## tetragonal AlFeO₄ (I4₁md)
PBEsol+DMFT results
remark: not the ground state
largest lasting moment of a d shell in the paramagnet: 2.813 μB
largest instantaneous moment of a d shell: 3.080 μB

## Ca2RhIn3 (P63/mmc), neutral Ca vacancy, 36-atom cell, from the pure elements
PET-OMat-S (machine-learned potential) results
formation energy: 1.84 eV

## tetragonal ZnCuPt₂ (I4/mmm)
DFT-PBEsol results
volume: 13.6 Å³ per atom

## monoclinic Pt₂SSe₃ (Cm), 2D sheet, 1 layer
BEEF-vdW results
remark: doubtful
electron affinity: 4.83 eV

## Ru2CoAl2 (I4/mmm), (001) surface, 14.0 Å film
DFT-r2SCAN results
remark: doubtful
density of states within about 0.2 eV of the Fermi level: 0.304 states/eV per atom
spin polarisation near the Fermi level: -0.16 %

## ZnTe, Si-for-Zn substitution, 1 in 16
DFT (LDA) results
remark: doubtful: it includes the strain energy of another functional's geometry
substitution energy: 2.52 eV

## monoclinic Sn₃Nb₂S₇Se₃ (Cm), 2D sheet, 1 layer
HSE06+D3(BJ) results
remark: doubtful: this k-mesh is coarse for a metal
ionization energy: 5.83 eV

## tetragonal AlMnSi (P4/nmm)
DFT-r2SCAN results
remark: doubtful
lowest optical phonon at the zone centre (negative if imaginary): 179.9 cm⁻¹